Calculated properties

## ScRh3Si7 [R-3c], Ge substituting for Si (8-fold site), 1 in 28
PBEsol results
density of states within about 0.4 eV of the Fermi level: 0.223 states/eV per atom

## hexagonal Cd1 O1 (0001) surface [P63/mmc, #194], 11.8 Å thick layer
PBEsol results
ionization potential: 5.24 eV

## cubic Au1 Ba2 P1 (110) surface [Fm-3m, #225], 16.5 Å thick layer
PBEsol results
electron affinity: 2.45 eV

## monoclinic Co1 S3 V1 (100) surface [P21/m, #11], 17.5 Å thick layer
r²SCAN results
work function: 5.81 eV

## rhombohedral Al1 Lu2 O6 Sc1 [R3, #146], neutral O interstitial, 40 atoms per supercell
DD-RSH-CAM results
calculated widest gap near the Fermi level: 7.415 eV
calculated gap between filled and empty levels: 7.415 eV

## triclinic Hg2 In3 Li3 S5 Se3 [P1, #1]
HISS results
hole mass (harmonic mean over directions): 0.508 m_e
energy of mixing from Li3Hg2In3Se8 and Li3Hg2In3S8 in the P-4 structure: 7.340 meV/atom

## tetragonal Cd1 Cs2 Mg1 P2 [P-4m2, #115], neutral missing P atom, 24 atoms per supercell
HSE06 results
calculated gap between filled and empty levels: 0.000 eV

## SrCd2Ge2 [I4/mmm], neutral C interstitial, 25-atom cell
r²SCAN+SOC results
density of states within about 0.4 eV of the Fermi level: 0.307 states/eV per atom

## Sb2 Te5, two-dimensional structure
r²SCAN results
electron affinity: 4.27 eV

## monoclinic Ni1 P1 S1 [P21/c, #14]
MACE-MPA-0 (machine-learned potential) results
shear modulus (Hill average): 53.16 GPa
Young's modulus (Hill average): 136.1 GPa
Poisson's ratio (Hill average): 0.280
longitudinal speed of sound in a polycrystal: 6.173 km/s
transverse speed of sound in a polycrystal: 3.410 km/s
elastic Debye temperature: 461.4 K

## Mg2Sc2Pt3 [R-3m], (11-20) surface, 9.1 Å film
HSE06 results
work function: 3.75 eV

## tetragonal Ru6 Ta1 W1 [P4/mmm, #123], neutral missing Ta atom, 32 atoms per supercell
HSE06 results
density of states within about 0.4 eV of the Fermi level: 0.886 states/eV per atom